Computed values

- barium zirconium lead oxide (Ba2ZrPbO6) (P4/mmm), ε_[001] = -1.5%, uniaxial: PBE0@PBE calculated Eg (direct) 3.189 eV